When Ru2FeAl in P4/mmm is calculated with DFT (r2SCAN), the field gradient Vzz (Al) is 0.27 ×10²¹ V/m², the field gradient's asymmetry (Al) is 0.00, the quadrupole coupling size (Al) is 0.960 MHz and the highest NQR line (Al) is 0.288 MHz.
We ran r²SCAN+rVV10 on O<sub>2</sub>Bi<sub>2</sub>F<sub>7</sub> in C2/m, no. 12 and found that its field gradient Vzz (Bi) is 14.6 ×10²¹ V/m², its field gradient's asymmetry (Bi) is 0.34, its quadrupole coupling size (Bi) is 149 MHz, its highest NQR line (Bi) is 24.6 MHz, its field gradient Vzz (O) is 11.8 ×10²¹ V/m² and its field gradient's asymmetry (O) is 0.61.
When SnGa<sub>5</sub>In<sub>8</sub> in I-4, no. 82 is calculated with DFT (r2SCAN), the field gradient Vzz (Sn) is 2.55 ×10²¹ V/m² and the field gradient's asymmetry (Sn) is 0.00.
We ran r²SCAN+U on Ti<sub>23</sub>MgO<sub>40</sub> in Cm, no. 8 and found that its field gradient Vzz (Mg) is 1.33 ×10²¹ V/m², its field gradient's asymmetry (Mg) is 0.24, its quadrupole coupling size (Mg) is 6.38 MHz and its highest NQR line (Mg) is 1.89 MHz.
We ran DFT (r2SCAN) on CuPt<sub>3</sub>As<sub>8</sub> in R-3, no. 148 and found that its field gradient Vzz (Cu) is -1.12 ×10²¹ V/m², its field gradient's asymmetry (Cu) is 0.00, its quadrupole coupling size (Cu) is 5.94 MHz and its highest NQR line (Cu) is 2.97 MHz.
When GaLa<sub>4</sub>NTe in Cmcm, no. 63 is calculated with r²SCAN+rVV10, the field gradient Vzz (Ga) is -0.64 ×10²¹ V/m², the field gradient's asymmetry (Ga) is 0.38, the quadrupole coupling size (Ga) is 2.64 MHz, the highest NQR line (Ga) is 1.35 MHz, the field gradient Vzz (N) is 3.31 ×10²¹ V/m² and the field gradient's asymmetry (N) is 0.07.
We ran DFT (r2SCAN) on GaMnFe<sub>2</sub> in I4/mmm, no. 139 and found that its field gradient Vzz (Ga) is -0.90 ×10²¹ V/m², its field gradient's asymmetry (Ga) is 0.00, its quadrupole coupling size (Ga) is 3.72 MHz and its highest NQR line (Ga) is 1.86 MHz.
We ran r²SCAN+U on V<sub>4</sub>GaLiO<sub>8</sub> in I-4, no. 82 and found that its field gradient Vzz (Li) is -0.011 ×10²¹ V/m², its field gradient's asymmetry (Li) is 0.96, its quadrupole coupling size (Li) is 0.011 MHz, its highest NQR line (Li) is 0.006 MHz, its field gradient Vzz (Ga) is 0.21 ×10²¹ V/m² and its field gradient's asymmetry (Ga) is 0.66.